Computed values

## CO2 adsorbate on F-modified α-cristobalite SiO2(101) (F: 4.9 nm⁻²), 0.61 intact molecules per nm²
ωB97M-V//r²SCAN+rVV10 results
remark: not checked against measurements
ΔE_ads (negative means binding): -0.23 eV

## aqueous cleavage of the Ge-O bond of GeH2(GeH3)-OH (a cluster model of germanium) by water, associative reaction in pure water with 3 more waters included explicitly
r²SCAN-D4/SMD//B3LYP-D4 results
remark: this method missed its lab check
Δ‡G at 25 °C (greatest increase from the reactants or any preceding local minimum): 89.9 kJ/mol
log10 of the per-bond transition state theory rate in s⁻¹ at 25 °C in pure H2O: -3.0

## single Sr atom on free-standing ML 1T-HfS2 with a top-bottom S vacancy pair at the shortest possible separation, transition state for permeation through the layer
r²SCAN+rVV10 results
energy cost of deforming the sheet: 3.12 eV

## H-terminated diamond(100)-(2×1) with one H per dimer atom, etch step (*C)2(*CH)CH + H(g) → (*C)(*CH)CH2 + *C• (H• breaking the C-C back bond), 1.01 nm² supercell
rev-vdW-DF2//r²SCAN+rVV10 results
remark: r2SCAN+rVV10 missed its lab check on barriers; semilocal DFT tends to lower or remove radicals' barriers
reaction barrier with respect to the adsorbed reactant: 1.49 eV
transition state energy with respect to the separated reactants: 1.39 eV
barrier height for the reverse reaction: 0.80 eV
overall activation energy, taken as the largest climb from any state to a later one: 1.49 eV

## CH3CH2I* dissociation to CH3CHI* and H* on the Ir(111) surface at a Cp precoverage of 1.9 nm⁻², supercell area of 1.61 nm²
r²SCAN+rVV10//rev-vdW-DF2 results
remark: the same calculation in rev-vdW-DF2 missed its lab check on clean surfaces' barriers; the layer has a lower arrangement that the search missed; further bonds break past the saddle
activation energy from the adsorbed reactant: 0.96 eV
activation barrier for the back reaction starting from separately adsorbed products: 1.33 eV

## clean (0001) surface of cobalt, N atom (bonded to H, C and N) of intact adsorbed 1,2,4-triazole, surface coverage 1.19 nm⁻²
r²SCAN on r²SCAN+rVV10 geometries results
ground-state QTAIM charge of N: -0.89 e
Bader charge on N in the core-hole state, including the charge of the hole: -0.98 e
increase in the adsorbate's Bader electron population with the core hole (an overestimate of the charge transfer): 0.72

## gas-phase dissociative ionization e⁻ + Cr(CO)4(NCMe) → Cr(CO)4⁺ + MeCN + 2 e⁻, NCMe: acetonitrile
ωB97M-V//ωB97X-D3(BJ) results
remark: not checked against measurements; far from the other functionals; a ground state's spin is unsure
thermochemical onset at 0 K: 7.55 eV

## the reaction Co(EtCp)2* → Co(EtCp)* + (EtCp)* on Si-terminated CoSi2(111) precovered with 8.1 H per nm², 1.49 nm² cell
optB88-vdW//rev-vdW-DF2 results
remark: the same calculation in rev-vdW-DF2 missed its lab check on clean surfaces' barriers; the layer has a lower arrangement that the search missed; the saddle is mainly another motion than the bond's breaking; it binds differently on the clean surface; the clean surface's value is doubtful
E_TS(covered) − E_TS(clean), both relative to the gas phase: -0.24 eV

## non-crystalline In-Zn oxide of metal composition In:Zn = 1:3, O atom (bonded to 4 Zn at 1.93 to 2.00 Å), quenched structure 7, no defects
r²SCAN with semicore states results
remark: such values missed their lab check; a learned potential made the glass
electric quadrupole coupling constant C_Q of the O-17 nucleus: -1.57 MHz

## gaseous PtMe3(OH), name: hydroxotrimethylplatinum
G0W0@ωB97X-D3(BJ)//ωB97X-D3(BJ) results
remark: not checked against measurements
ionisation energy of occupied level 7, counted from the highest, degenerate levels grouped: 12.8 eV
ionisation energy of occupied level 8, counted from the highest, degenerate levels grouped: 13.5 eV
ionisation energy of occupied level 9, counted from the highest, degenerate levels grouped: 13.7 eV
ionisation energy of occupied level 10, counted from the highest, degenerate levels grouped: 14.1 eV
ionisation energy of occupied level 11, counted from the highest, degenerate levels grouped: 15.0 eV
ionisation energy of occupied level 12, counted from the highest, degenerate levels grouped: 15.2 eV

## Ge monovacancy in the vicinity of the Si0.5Ge0.5(001)/SiO2 interface with Si0.5Ge0.5 epitaxially strained to Si, Si0.5Ge0.5 side of interface 2, d = 9.0 Å, NN = 2 Ge + 2 Si
HISS results
remark: one site in one model; one charge is only metastable; a nearby site is lower; a lower state of another sort isn't counted; the same calculation in HSE06 missed its lab check
ε(+1/0) − E_VBM, Si0.5Ge0.5: -0.05 eV

## wurtzite ZnO with Cd on 8.33% of the cation sites, (0001) film at -3% biaxial strain, one quasi-random Zn44Cd4O48 cell, single domain
DFT-PBEsol results
remark: the same calculation in r2SCAN+rVV10 missed its lab check; the gap is narrow, which makes responses unsure
effective thin-film piezoelectric coefficient d33,f (substrate-clamped, along the surface normal): 3.62 pm/V